First-principles data

Within HSE06, interstitial Pt in wurtzite GaN [P63mc] (charge +1, spin 1/2, about C1 symmetry, nucleus: Ga with 4 N at 1.89 to 2.10 Å and 1 Pt at 2.45 Å, 2.45 Å from the atom with the most spin) (remark: the sign means little, as η is near 1) is found to have a quadrupole coupling eQVzz/h of ⁶⁹Ga of 34.7 MHz and a field-gradient asymmetry η of 0.93.